{"compound": "Rb2CsKAg4S4", "space_group": "No. 12", "system": "+1% equibiaxial strain in (100)", "method": "r2SCAN", "remark": "without LO-TO splitting", "highest optical phonon frequency at Γ [cm-1]": 260}
{"compound": "Mg2RuIn2Ga", "space_group": "C2/m", "method": "LDA", "calculated band gap Eg [eV]": 0.0}